formula	case	functional	remark	result
amorphous Si2N2O with 1.7 NH2, 3.4 OH and 3.4 NH per nm²	surface O atom (bonded to Si, and to B of the adsorbate; 1.0 Å below the adsorbate-free surface's top heavy atom) beside intact adsorbed BCl3, coverage 0.85 per nm²	PBEsol ΔSCF on r²SCAN+rVV10 geometries	its lab check passed, but had no case like this; one small patch, and a learned potential made the glass; the surface is metastable, as it has a lower form; a bond of the surface opens	O 1s binding energy (referenced to the vacuum level of the adsorbate-free surface, calibrated to one measured line) 536.01 eV; O 1s core-level shift with respect to the substrate line -0.34 eV
bare (111)-oriented iridium surface	O atom (bonded to H and C, and to Ir of the surface) of intact adsorbed tBuOH, coverage 0.98 per nm²	RPBE ΔSCF on r²SCAN+rVV10 geometries	its lab check passed, but had no case like this	O 1s core-level binding energy (CLBE, Fermi-level reference, aligned to one measured peak) 532.40 eV